Compound	Symmetry	System	Method	Remark	Result
the reaction MoO(C2H5)F3* → MoOF3* + C2H5* on Mo(110)	-	-	r2SCAN+rVV10//rev-vdW-DF2	the same calculation in rev-vdW-DF2 missed its lab check	reaction barrier measured from the adsorbed reactant 0.52 eV
reaction Ir(acac)2* → Ir(CH3C(O)CHC(CH2)O)(acac)* + H* on Si-terminated IrSi(011) (axes b < a < c)	-	acac: acetylacetonate	rev-vdW-DF2	this method missed its lab check	reaction barrier measured from the adsorbed reactant 0.54 eV
a-SiO2 slab with 4.1 surface OH per nm²	-	reaction O-[C6H15Si]* + MoCl5 → O-MoCl4* + [C6H15Si]Cl at a full inhibitor layer of (tert-butyl)(dimethylamino)dimethylsilane (bound by SiMe2(tBu)(NMe2) + H* → SiC6H15* + C2H7N; 2.1 per nm²), 1.45 nm² cell	optB88-vdW//r2SCAN+rVV10	not checked against measurements; a higher saddle may lie on the way; one patch of a glass that a learned potential made; the slab has a lower form	saddle-point energy relative to the isolated reactants 2.17 eV; activation barrier relative to the adsorbed state 3.12 eV
second intermediate in the aqueous cleavage of the Sn-O bond of Sn(CH3)(OH)2-OSn(OH)2CH3 (a cluster model of a tin-oxo resist) by H2PO4⁻	-	3 further explicit waters, etchant at 1 mol/L, a path on which the metal first binds the new group; at this point: with the bond whole and a new group other than water on the metal	ωB97M-V/SMD//B3LYP-D4	-	WBI(Sn–O_leaving) 0.48; IAO atomic charge at the Sn centre 1.85 e; IAO charge on the leaving O -0.86 e
N vacancy near the interface of Si3N4 on polar Al0.25Ga0.75N surfaces	-	3.3 Å into the Al0.25Ga0.75N from interface 2, the N face, (000-1), of Al0.25Ga0.75N against Si3N4, at a site bonded to 1 Al + 3 Ga	HSE06	one site in one model; shallow levels aren't counted	equilibrium trap charge state with the Fermi level at Ev of Al0.25Ga0.75N 3 e; thermodynamically stable charge state at EF = E_CBM in Al0.25Ga0.75N -1 e
amorphous Si3N4 with 4.3 NH2 and 4.3 NH per nm², carrying the product of Ru(chd)(CO)3 → Ru(chd)(CO)2* + CO	-	reaction Ru(chd)(CO)2* + H2 → Ru(chd)(CO)2(H2) (which leaves the surface), 1.16 nm² cell	ωB97M-V//r2SCAN+rVV10	not checked against measurements; its edge-sharing tetrahedra may be unusually reactive; one patch of a glass that a learned potential made; the slab has a lower form	activation barrier relative to the adsorbed state 0.86 eV; saddle-point energy relative to the isolated reactants 0.62 eV; energy change of reaction from isolated reactants to adsorbed products -0.01 eV; reaction energy between isolated reactants and isolated products 0.72 eV; byproduct desorption energy, E_des 0.72 eV
cubic Ir	Fm-3m	freestanding 2.32 nm thick membrane with (110) surface orientation, made, 17 atomic layers	RPBE on rescaled r2SCAN geometries	-	g(EF), electronic density of states per atom at the Fermi level 1.15 states/(eV atom)
orthorhombic HfSi2	Cmcm	C49 structure, axes c < a < b	r²SCAN	-	Bader charge of Si (on the site beside 2 Si and 6 Hf) -0.86 e; Bader charge of Hf (on the site beside 10 Si) 1.41 e
amorphous In-Ga-Zn oxide (In:Ga:Zn = 4:2:3)	-	Zn atom (bonded to 5 O; 3.49 Å from the defect) at interstitial H (charge -1; as H on metal; nearest metals In at 1.9 Å, In at 1.9 Å, Zn at 3.5 Å, Zn at 3.5 Å and In at 3.6 Å)	r²SCAN	such values missed their lab check; a learned potential made the glass; usually not the lowest form at this charge; includes a lasting rearrangement of the glass	zinc-67 quadrupolar coupling C_Q 16.0 MHz; quadrupolar asymmetry parameter ηQ 0.84
gas-phase reaction P(OEt)3 → P(OEt)2 + OEt	-	-	PBE0-D3(BJ)	-	P-O bond length to the leaving ligand in the reactant 1.642 Å; total bond order to the leaving ligand (Wiberg-Mayer analysis) 0.80; relaxed force constant of the bond that breaks 389 N/m; total Bader charge of the departing ligand in the reactant complex -0.77 e; electronic bond dissociation energy without fragment relaxation 390 kJ/mol
polar orthorhombic (Pca21) ZrO2 with Ti on 6.25% of the cation sites	-	(111) film at +3% biaxial strain, one quasi-random Zr30Ti2O64 cell, uniform polarization reversal with oxygen crossing the cation planes, through Pbcm	r2SCAN+rVV10	the polar phase is strongly distorted	anion switching displacement relative to the cations (mean) 0.858 Å; average dynamical charge per anion along the switching path -2.03 e
adsorbed SiHI3 on the Ru/Si-terminated (110) surface of CsCl-type RuSi	-	-	optB88-vdW//rev-vdW-DF2	the same calculation in rev-vdW-DF2 missed its lab check	ΔE_ads (negative for stable adsorption) -1.14 eV; reaction energy to form it from the gases HI, SiH4 and H2 -3.21 eV
Si-I	-	complex formed by a substitutional Zn impurity and the O interstitial, in its lowest form at each charge	HSE06	the pair may not be bound; a charge isn't stable at this strain	formation energy relative to the unstrained crystal at -2% biaxial strain in the (001) plane, most stable orientation, defect charge -2, Fermi energy at the valence band edge -19 meV; formation energy relative to the unstrained crystal at +2% biaxial strain in the (001) plane, most stable orientation, defect charge -2, Fermi energy at the valence band edge -560 meV
isolated system of one neutral zinc atom and one neutral technetium atom	-	lowest electronic state found, relative to the separate atoms	scalar-relativistic r2SCAN	not checked against measurements	interatomic potential energy U(r) at r = 0.7 Å 584.1 eV; interatomic potential energy U(r) at r = 0.8 Å 342.3 eV; interatomic potential energy U(r) at r = 0.9 Å 210.5 eV
antipolar Pbca-HfO2 with 3.12% of the host cations replaced by barium and 1.56% of the oxygen sites left vacant to compensate	-	clamped to the polar phase's (001) plane at +1% biaxial strain, in its own lowest orientation, one quasi-random Hf31BaO63 cell	r2SCAN+rVV10	-	cell volume per cation 33.44 Å^3; mean of the two in-plane normal stresses (positive in tension) 2.1 GPa
formation of Ti(N(CH3)2)Cl3 and SiH3Cl from TiCl4 and SiH3N(CH3)2 by gas-phase ligand exchange	-	-	ωB97M-V//ωB97X-D3(BJ)	not checked against measurements	enthalpic barrier at 298 K from infinitely separated reactants along the singlet reaction path 31.2 kJ/mol
amorphous In-Ga mixed oxide with a molar In-to-Ga ratio of 1:1	-	O atom (bonded to 3 In; 3.05 Å from the defect) at an O vacancy holding two H (charge 0; as two H on metals; the missing O was bonded to 1 In and 2 Ga; nearest metals Ga at 1.9 Å, Ga at 2.0 Å, In at 2.2 Å, In at 3.5 Å and Ga at 3.7 Å)	LAK on r2SCAN geometries	such values missed their lab check; a learned potential made the glass	nuclear quadrupole coupling constant C_Q of ¹⁷O 4.10 MHz
solid Ga(C12H22N3)(Me)2 (C12H22N3 has SMILES CN(C)Cc1ccc(CNC(C)(C)C)[n-]1)	-	molecular crystal, space group P21/c, 4 formula units per primitive cell, hypothetical packing copied from the Al analogue	PBE0-D4//rev-vdW-DF2	the same calculation in rev-vdW-DF2 missed its lab check on differences between like compounds	electronic sublimation energy (no vibrational corrections) 118.1 kJ/mol; sublimation enthalpy at 298 K from the static energy with a −2RT correction 113.2 kJ/mol; ΔE_disp (D4 part of the static sublimation energy) 114.3 kJ/mol
the gas-phase ligand exchange Pt(CH2CHCH2)2 + AlCl3 → Pt(CH2CHCH2)Cl + Al(CH2CHCH2)Cl2	-	-	PBE0-D3(BJ)//ωB97X-D3(BJ)	not checked against measurements	singlet TS enthalpy at 298 K with respect to the isolated reactants (step 1 of 2) -41.8 kJ/mol
product complex for the gas-phase ligand-exchange reaction MoO2Cl2 + SiH(CH3)3 → MoH(O)2Cl + SiCl(CH3)3	-	singlet	ωB97X-D3(BJ)	-	scissile Mo–Cl bond distance 2.88 Å; Mo-Cl Mayer bond order (bond broken by the reaction) 0.28; scissile Si–H bond distance 4.44 Å; Si-H Mayer bond order (bond broken by the reaction) 0.00; separation of the molybdenum and hydrogen atoms between which the reaction forms a bond 1.70 Å; molybdenum-hydrogen bond order from Mayer analysis for the bond that the reaction forms 0.93
free-standing α-Ga2O3(01-12) thin film (corundum, R-3c, 8 cation layers)	-	indexed on a 5.0 × 5.0 × 13.4 Å cell, with 1 H2O taken up on each face per 27 Å² cell	r2SCAN+rVV10	not checked against measurements	mean cation q_Bader (cation layer 1 from the surface, two-face average) 1.95 e; mean cation q_Bader (cation layer 2 from the surface, two-face average) 1.96 e; mean cation q_Bader (cation layer 3 from the surface, two-face average) 1.98 e; mean cation q_Bader (cation layer 4 from the surface, two-face average) 1.98 e
substitutional N at the Ni site 0.7 Å below the Si-terminated NiSi2(111) surface	-	N relaxes off the site	BEEF-vdW on rescaled rev-vdW-DF2 geometries	the same calculation in rev-vdW-DF2 missed its lab check on pure metals; reference state: a whole plane shifted sideways, so it may depend on the slab's size	segregation energy relative to the equivalent site 3.8 Å below the surface (negative if this site is favored) -0.49 eV
decomposition of chemisorbed or physisorbed Al(C2H5)Cl2 to surface-bound Al(C2H5)Cl and Cl on Al/Co-terminated CoAl(110)	-	-	optB88-vdW//rev-vdW-DF2	the same calculation in rev-vdW-DF2 missed its lab check; the saddle is mainly another motion than the bond's breaking	reaction barrier measured from the adsorbed reactant 0.02 eV; transition-state energy relative to the gas-phase reactant -1.86 eV
the reaction Al(C2H5)2Cl* → Al(C2H5)2* + Cl* on Al-terminated Al3Ti(110)	-	-	rev-vdW-DF2	this method puts whole depositions too far uphill	reaction energy at infinite separation of the adsorbed species 0.02 eV